First-principles data

Formula & Symmetry & Method & Result \\
\hline
AlZn3Pt4La2 & No. 115 & r2SCAN & average Bader volume of La 21.2 Å3; average Bader volume of Pt 25.6 Å3; average Bader volume of Zn 13.2 Å3; average Bader volume of Al 8.0 Å3 \\
Mg6ZrSn & Amm2 & r2SCAN & average Bader volume of Mg 12.7 Å3; average Bader volume of Zr 47.6 Å3; average Bader volume of Sn 47.9 Å3 \\